Computed values

rev-vdW-DF2 gives a two-dimensional crystal of rhombohedral HfI6Na2 [#148] (1-layer) a cleavage energy E_cl of 0.18 J m-2.
PBEsol gives rhombohedral Cs3K3S2Se3Te [#146] a modulus of rigidity (Hill average) of 7.21 GPa, an isotropic Young's modulus in the Voigt–Reuss–Hill (VRH) scheme of 18.73 GPa, a largest normal-mode wavenumber at the simulation cell's Brillouin-zone center of 371.3 cm-1, a ΔE_mix vs. P3m1 CsKTeSe and P3m1 CsKSSe of 4.960 meV/atom, a Poisson's ratio (Hill) of 0.298 and a longitudinal wave speed c_L in a polycrystal of 2.714 km/s.
r2SCAN predicts that As substituting for N in Zr6N [C2/m] (1 in 4) has an a of 5.708 Å, a b-axis length of 9.922 Å, a lattice parameter c of 5.317 Å, a mean dopant–neighbour distance over the 6 closest atoms of 2.542 Å and a change in average atomic volume of 3.866 %.
PBEsol predicts that a substitutional bromine impurity at the iodine site (site 1 of 2) in a sheet of ZrI2 (zirconium(II) iodide) (substituted fraction x = 1/24) has an electron affinity (EA) of 3.69 eV.